compound	symmetry	system	method	mean distance from Pd to its 12 nearest neighbours [Å]
CoPdNi2Ge2Si2	Pmm2	(2,2) superlattice	r2SCAN meta-GGA	2.735